Calculated properties

crystal & symmetry & case & theory & remark & result \\
\hline
the reaction Rh(hfac)* → Rh* + hfac* on Rh(211) & - & hfac: hexafluoroacetylacetonate & harmonic transition-state theory on optB88-vdW//rev-vdW-DF2 & the same calculation in rev-vdW-DF2 missed its lab check on barriers; the barrier may be too low, as DFT didn't follow the whole path; the saddle is mainly another motion than the bond's breaking & log10 of the forward rate constant in s⁻¹ (200 °C) 5.9; log10 of the forward rate constant in s⁻¹ (300 °C) 7.2; log10 of the forward rate constant in s⁻¹ (400 °C) 8.1; log10 of the backward rate constant in s⁻¹ (300 °C, per site at unit coverages) 7.9 \\
Ni3Si & Pm-3m & N migration by the interstitial mechanism, at the highest saddle for diffusion in three dimensions, N next to 1 Si and 3 Ni & DFT-r2SCAN & - & shortest N-Si distance 1.69 Å; shortest N-Ni distance 1.77 Å; distance of N from the nearest ideal Si site 1.25 Å; length of N's hop 1.19 Å \\
the gas-phase dissociation AlCl3(AsH3) → AlCl3 + AsH3 & - & - & CCSD(T)//ωB97X-D3(BJ) & not checked against measurements & bond dissociation energy at 0 K 0.60 eV \\
one Pd atom on a free-standing graphene membrane with a F-terminated nanopore made by removing one six-membered ring, with 6 rim atoms bearing one F each & - & - & HSE06+rVV10 on r2SCAN+rVV10 geometries & the same calculation in r2SCAN+rVV10 missed its lab check & binding energy (at its deepest site, against the free atom, positive if bound) 1.43 eV; energy relative to the free atom (at the transition state for passing through) 0.87 eV; energy relative to an adatom on the pristine sheet (at its deepest site) -0.24 eV; energy relative to an adatom on the pristine sheet (at the transition state for passing through) 2.05 eV \\
c-In₂O₃ & - & magnesium replacing indium, charge 0, spin 1/2, on the In site with 6 O at a mean 2.19 Å, about C2 symmetry, nucleus: In with 6 O at 2.12 to 2.24 Å, 4.99 Å from the atom with the most spin, mean of 2 alike & PBEsol on HSE06 geometries & a lower, rearranged state exists; the isotropic part lacks core polarization & isotropic ¹¹⁵In hyperfine coupling a -12.1 MHz; axial ¹¹⁵In hyperfine coupling b (A∥ = a + 2b) 0.70 MHz \\
OH-terminated α-cristobalite SiO₂(101) with 4.9 single Si-OH groups per nm² & - & band of the umbrella of CH3 bonded to N (4 modes per cell) at the reacting site after the step O-H* + HfCp(NMe2)3 → O-Hf(C5H5)(NMe2)2* + HNMe2, 1.6 nm² supercell & DFT-PBEsol & not checked against measurements; the product may have lower forms; rough, from few k-points & infrared intensity (per cell, summed over both in-plane directions) 12 km/mol \\
pristine molybdenum (110) substrate & - & surface Mo atom (bonded to 10 Mo, and to F of the adsorbate; 0.1 Å above the adsorbate-free surface's top heavy atom; one of 3 alike) beside intact adsorbed SiF4, adsorbate coverage of 0.89 per nm² & r2SCAN on r2SCAN+rVV10 geometries & at best metastable, as a reacted form is lower & Bader charge of Mo (ground state) 0.22 e; Bader charge of Mo (with the core hole, counting its charge) -0.22 e; range of the initial-state Mo 3d5/2 shifts over the like atoms (highest less lowest) 0.11 eV \\
CH₂NH* on Cu(111) & - & - & detailed balance with unit sticking on optB88-vdW//rev-vdW-DF2 & the same calculation in rev-vdW-DF2 missed its lab check on binding energies & log10 of the desorption rate constant in s⁻¹ (200 °C) 8.6; log10 of the desorption rate constant in s⁻¹ (300 °C) 9.8; log10 of the desorption rate constant in s⁻¹ (400 °C) 10.6 \\
strontium-doped TiO₂ anatase (1 Sr in place of titanium and 1 vacant oxygen site in 12 formula units) & - & space group P1, fully optimized lattice, most stable atomic arrangement found, axes referred to ideal anatase with a ≤ b & PBEsol on r2SCAN+rVV10 geometries & not checked against measurements; the anatase cell is partly reconstructed & mean Born effective charge of O along a -2.84 e; mean Born effective charge of O along b -3.04 e; mean Born effective charge of O along c -2.67 e \\
an isolated pair of neutral Be atoms & - & lowest electronic state found, relative to the separate atoms & scalar-relativistic ωB97M-V & not checked against measurements & interaction energy (0.6 Å apart) 42.98 eV; interaction energy (0.7 Å apart) 29.49 eV; interaction energy (0.8 Å apart) 21.54 eV; interaction energy (0.9 Å apart) 16.23 eV; interaction energy (1 Å apart) 12.25 eV; interaction energy (1.1 Å apart) 9.126 eV \\
cation–anion codoped Pca2₁ HfO₂ (La on 12.5% of cation sites, F on 6.25% of anion sites) & - & zero stress, single Hf₂₈La₄O₆₀F₄ SQS, lowest-energy unconstrained switching path found, 32 f.u. reversed & HSE06 on r2SCAN+rVV10 geometries & - & computed band gap (at the transition state) 5.97 eV \\
RuI₃* → RuI₂* + I* on Ru(0001) & - & - & harmonic transition-state theory on r2SCAN+rVV10//rev-vdW-DF2 & the same calculation in rev-vdW-DF2 missed its lab check on barriers & log10 of the forward rate constant in s⁻¹ (200 °C) 10.8; log10 of the forward rate constant in s⁻¹ (300 °C) 11.1; log10 of the forward rate constant in s⁻¹ (400 °C) 11.3; log10 of the backward rate constant in s⁻¹ (300 °C, per site at unit coverages) 8.7 \\
gaseous RuF2Cl & - & name: chlorodifluororuthenium & B2GP-PLYP-D3(BJ)//ωB97X-D3(BJ) & not checked against measurements & vertical ionization energy 10.51 eV; adiabatic electron affinity 3.15 eV; anion vertical detachment energy 4.05 eV \\
SiCl on Si-terminated tetragonal MoSi₂(112) at an initial Si adatom coverage of 4.8 × 10¹⁴ cm⁻² & - & 1.24 nm² surface supercell & r2SCAN+rVV10//rev-vdW-DF2 & the same calculation in rev-vdW-DF2 missed its lab check on clean surfaces; the surface itself rearranges & change in adsorption energy from the clean surface (positive if weaker) -0.55 eV \\
clean (110) surface of tungsten & - & reaction HfCl4 → HfCl3* + Cl* at a full inhibitor layer of butanoic acid (bound by nPrCOOH → C4H7O* + O* + ½ H2; 4.0 per nm²), 1.48 nm² surface unit cell & r2SCAN+rVV10 & not checked against measurements; a lower path may exist; from a constrained structure, not a true saddle; the inhibitors move aside, over an unknown barrier; the top may be a constrained point on the way into the layer & transition-state energy (relative to the separated reactants) -0.65 eV; shift of the transition-state energy by the inhibitor (inhibited less uninhibited surface, each at its best site) 2.37 eV \\
amorphous In-Ga-Zn oxide (In:Ga:Zn = 1:4:1) & - & Ga atom (neighbours O at 1.79, 1.83 and 1.89 Å; H at 1.65 Å; nearest metal Ga at 3.17 Å; 1.65 Å from the defect) at an O vacancy holding one H (charge 0; as H on metal; the missing O was bonded to 2 Ga and 1 Zn; nearest metals Ga at 1.7 Å, Ga at 2.0 Å, Zn at 2.2 Å, Ga at 3.3 Å and Ga at 3.3 Å) & HSE06 on r2SCAN geometries & not checked against measurements; a learned potential made the glass; it may ionize in a larger cell; this method's Ga and In couplings were 30 to 70% too small in two measured radicals; the isotropic part lacks core polarization; this form is never the stable one in HSE06 & isotropic ⁶⁹Ga hyperfine coupling 720 MHz; principal ⁶⁹Ga hyperfine value (smallest in size) 683 MHz; principal ⁶⁹Ga hyperfine value (middle in size) 685 MHz; principal ⁶⁹Ga hyperfine value (largest in size) 792 MHz \\